Si(100)-(2×1), with one Cl on each dimer atom, Ta atom (in F5Ta; bonded to 5 F, and to Cl of the surface) of reacted TaF5 (turned into ClF5Ta (with Cl from the slab, on Si)), coverage 0.85 per nm² | r2SCAN+rVV10 (remark: other products may be lower) | minimum bond distance r_min(Ta–F) 1.83 Å | d_max(Ta–F) 2.31 Å | adsorbate–surface Ta–Cl bond length 2.32 Å | height z (z = 0 at the top heavy atom of the adsorbate-free surface) 1.8 Å